Simulation summary

Compound; Symmetry; Method; Refractive index; Birefringence
SrLa2Ti3O10; Cmcm; r2SCAN, of the electrons alone, at long wavelengths; 2.224; 0.124